Calculated properties

At the r2SCAN+rVV10 level, CsAu (110) deposited on As₂S₃ (010) shows a work of separation W_sep of 0.491 J/m^2, a minimum distance across the interface d_min of 2.89 angstrom and an interface dipole Δ of -1.27 eV.